DFT results

Q: What does SCAN give for GaMo2Si (space group P6_3/mmc)?
A: The density of states N(E) averaged over approximately EF ± 0.2 eV is 0.495 states/eV per atom.